Simulation summary

1. non-crystalline InGaZnO₄ formed by cooling at 270 kelvin per picosecond, O atom (bonded to 3 In and 1 Zn; 3.90 Å from the defect) at an O vacancy holding two H (charge 0; as two H on metals; the missing O was bonded to 1 In, 1 Ga and 2 Zn; nearest metals Ga at 1.8 Å, Zn at 2.0 Å, In at 2.2 Å, Zn at 2.3 Å and In at 3.6 Å): HSE06 on r²SCAN geometries (remark: such values missed their lab check; a learned potential made the glass) C_Q (e²qQ/h) of ¹⁷O 2.50 MHz